Simulation summary

Q: What does DFT-r2SCAN give for Ag at the (11-22)[1-100] symmetric tilt grain boundary in hcp Ru (substituting for Ru 2.3 Å from the boundary plane, one solute atom per 0.95 nm²) (remark: this method missed its lab check)?
A: The segregation energy from a substitutional site in bulk Ru (negative if bound) is -0.16 eV.